With PET-OMAD-S (machine-learned potential), we obtain for Ag2ScLi2 (space group C2/m, #12) a cell volume per atom of 17 Å^3/atom.
With DFT-PBEsol, we obtain for a (11-20) slab of InTi2C (space group P6_3/mmc, #194) (d_slab = 7.8 Å) an average nearest-neighbor distance ⟨dNN⟩ of 2.264 angstrom, a separation of the film's two opposite outermost atomic planes of 6.139 angstrom and a minimum atomic pair distance r_min of 1.986 angstrom.
Calculations on Al substituting for Si (next to 6 Ni, 1 Pt and 6 Si) in PtNi3Si4 (space group R3) (6.25% Al) with DFT-PBEsol yield a density of electronic states g(E) within roughly 0.4 eV on either side of the Fermi level of 0.386 states/eV per atom.
Calculations on neutral interstitial lithium in 2H delafossite GaCuO2 (32-atom host supercell, chemical potentials taken from the elemental phases) with DFT-PBE (remark: doubtful: it includes the strain energy of another functional's geometry) yield a ΔEf of 1.2 eV.
With DFT-PBEsol, we obtain for a (11-20) slab of MgGeN2 (space group P3m1, #156) (d_slab = 4.8 Å) an E_surf of 1.4 J/m^2.
Calculations on a two-dimensional structure of HfSSe (space group P3m1, #156) (4-layer slab) with PET-OMAD-S+D3(BJ) (machine-learned potential) yield a cleavage energy of 0.7 J/m^2.
With DFT-PBE, we obtain for titanium at the gallium position in ordered Al0.75Ga0.25N (space group Pm-3m, #221) (substituted fraction x = 1/4) (remark: doubtful: it includes the strain energy of another functional's geometry) an energy of substitution of -1.8 eV.
Calculations on Co4Pd3 (space group C2/m) with DFT-PBEsol yield a total magnetic moment per atom of 1.2 μB per atom.
With DFT-PBEsol, we obtain for a (001) slab of Ti3CN2 (space group I4/mmm, #139) (d_slab = 6.4 Å) an E_surf of 1.4 J/m^2.
With DFT-PBEsol, we obtain for a (10-10) slab of TaBaS3 (space group P6_3/mmc, #194) (d_slab = 11.8 Å) a vacuum work function of 3.0 eV.
With DFT-PBE, we obtain for a (11-20) slab of ordered Sc0.5Al0.5N (space group R-3m, #166) (d_slab = 7.6 Å) a theoretical band-gap energy of 0.7 eV.
Calculations on a (001) slab of NbNiO4 (space group P2/c, #13) (d_slab = 7.5 Å) with DFT-PBEsol yield an electron affinity of 6.6 eV.
Calculations on a neutral oxygen-site vacancy (site 2 of 2) in ordered Hf0.5Zr0.5GeO4 (space group I-4, #82) (24-atom supercell) with DFT-HSE06 yield a theoretical largest energy gap near the Fermi level of 3.804 eV and a theoretical highest occupied to lowest unoccupied eigenvalue gap of 3.804 eV.
In the lab, InN (P63mc) shows an electron affinity of 5.8 eV (approximate). Calculations on a (110) slab of zinc-blende InN (d_slab = 3.6 Å) with DFT (LDA) yield an electron affinity of 4.7 eV.
Calculations on the (010) surface of Li3Al2GaO6 (space group C2/m) (8.5 Å film) with PET-OMat-S+D3(BJ) (machine-learned potential) yield an E_surf of 2.4 J/m^2.
With MACE-MPA-0 (machine-learned potential), we obtain for GaInNSb (space group R3m, #160) (remark: without LO-TO splitting) a highest optical phonon frequency at Γ of 465 1/cm.
Calculations on a (100) slab of Ge5Si (space group Imm2, #44) (4.0 Å thick hydrogen-passivated film) with PBE0@PBE yield an electron affinity of 2.4 eV.
Calculations on ordered Cd0.4Zn0.6S0.8Se0.2 (space group R3m, #160) with DFT-PBE yield a CBM effective mass of 0.13 m₀.
Calculations on a neutral C-on-N antisite in HfZrCN (space group R3m) (28-atom cell) with DFT (LDA) yield a density of electronic states g(E) within roughly 0.4 eV on either side of the Fermi level of 0.232 states/eV per atom.
With DFT-PBEsol, we obtain for NaBiSe2 (space group Fd-3m) (remark: doubtful: it includes the strain energy of another functional's geometry) a formation energy per atom of -0.7 eV per atom.
With DFT-PBE, we obtain for a (11-20) slab of NbTiN2 (space group P-6m2, #187) (d_slab = 5.8 Å) a vacuum work function of 3.5 eV.
Calculations on a neutral oxygen-site vacancy (site 1 of 3) in ordered Ge0.25Si0.75O2 (space group Cmmm, #65) (24-atom host supercell, chemical potentials taken from the elemental phases) with DFT (LDA) (remark: doubtful: it includes the strain energy of another functional's geometry) yield a ΔEf of 5.4 eV.
With DFT-PBEsol, we obtain for a (11-20) slab of NiCo (space group R-3m, #166) (d_slab = 7.3 Å) an average nearest-neighbor distance ⟨dNN⟩ of 2.360 angstrom, a separation of the film's two opposite outermost atomic planes of 5.964 angstrom and a minimum atomic pair distance r_min of 2.342 angstrom.
Calculations on arsenic at the tin position (6-fold site) in Sn7Zr10 (space group P-31m, #162) (substituted fraction x = 1/14) with DFT-PBEsol yield a lattice parameter a of 8.544 angstrom, a unit-cell parameter c of 5.850 angstrom, an average bond length at the dopant site (6 nearest neighbors) of 2.659 angstrom and an atomic volume change ΔΩ/Ω0 of -1.237 %.
Calculations on a neutral silicon-site vacancy (next to 5 Si and 5 W) in MoW2Si6 (space group C2/m, #12) (27-atom supercell) with DFT-PBEsol yield a density of electronic states g(E) within roughly 0.4 eV on either side of the Fermi level of 0.350 states/eV per atom.
Calculations on the (110) surface of Ta2O5 (space group Cmmm) (11.1 Å film) with DFT-PBEsol yield an E_surf of 0.7 J/m^2.
Calculations on the (110) surface of ZrPtSi (space group F-43m) (4.3 Å film) with DFT-PBE yield an average nearest-neighbor distance ⟨dNN⟩ of 2.525 angstrom, a separation of the film's two opposite outermost atomic planes of 2.120 angstrom and a minimum atomic pair distance r_min of 2.518 angstrom.
Calculations on ordered Na0.5Li0.5TaO3 (space group Cmmm, #65) with r²SCAN+rVV10 (remark: doubtful: it includes the strain energy of another functional's geometry) yield a formation energy per atom of -2.9 eV per atom.
With DFT-PBE, we obtain for Ti2CoMgO6 (space group R3, #146) (remark: doubtful) a CBM effective mass of 5.90 m₀.
With r²SCAN+rVV10, we obtain for a (010) slab of Mo2WTaSi8 (space group Cmm2, #35) (d_slab = 3.9 Å) (remark: doubtful: it includes the strain energy of another functional's geometry) an E_surf of 2.6 J/m^2.
Calculations on a neutral selenium-site vacancy (next to 1 Mo and 2 W) in ordered W0.75Mo0.25SSe (space group Pmm2, #25) (24-atom host supercell, chemical potentials taken from the elemental phases) with DFT-PBE (remark: doubtful: it includes the strain energy of another functional's geometry) yield a ΔEf of 2.3 eV.
With DFT-PBEsol, we obtain for PbSn2SeTe2 (space group P3m1, #156) a lattice parameter a of 4.389 angstrom and a unit-cell parameter c of 10.80 angstrom.